AlCl3 on the fully Si–OH terminated Si(111) surface, molecular adsorption, coverage 0.87 nm⁻²; HSE06-D3//r²SCAN+rVV10 (remark: not checked against measurements; an idealized termination); ΔE$_{ads}$ relative to ½ Al$_2$Cl$_6$(g): -1.27 eV
gas-phase reaction SiCl(CH3)3 + SiH3OSiOSiH3 → Si(CH3)3(SiCl(OSiH3)2), second reactant: a molecular model of a twofold Si, which is a silylene; surface modeled: silica; transition-state theory with Eckart tunneling on r²SCAN-D4//ωB97X-D3(BJ) (remark: not checked against measurements); decadic logarithm of the reaction rate constant in cm³ per molecule per second at 100 °C in the high-pressure limit: -21.9; decadic logarithm of the reaction rate constant in cm³ per molecule per second at 200 °C in the high-pressure limit: -20.6; decadic logarithm of the reaction rate constant in cm³ per molecule per second at 300 °C in the high-pressure limit: -19.8; decadic logarithm of the reaction rate constant in cm³ per molecule per second at 400 °C in the high-pressure limit: -19.1